r2SCAN run on Mg2Cd3Se5 [I-4m2] finished: B0 = 51 GPa
rev-vdW-DF2 run on SO2 [P42/mnm] finished: B0 = 139 GPa
PET-MAD-S 1.6 (machine-learned potential) run on Zn3Sn3S4Se2 [C2/m] finished: B0 = 56 GPa
EAM (force field) run on PtCu15 [P-6m2] finished: B0 = 121 GPa
MACE-MPA-0 (machine-learned potential) run on La2RhIn4Pb2 [I4/mmm], fixed La2RhIn4Ge2 cell finished: B0 = 101 GPa
rev-vdW-DF2 run on α-cristobalite GeO2 [P41212] finished: B0 = 28 GPa; vs expt.: GeO2 (rutile, P42/mnm): bulk modulus = 258 GPa (K' assumed 7)
r2SCAN run on La8Sb2Te4SeS [C2/m] finished: B0 = 60 GPa
MACE-MPA-0 (machine-learned potential) run on TaW4Mo5 [P4/mmm] finished: B0 = 334 GPa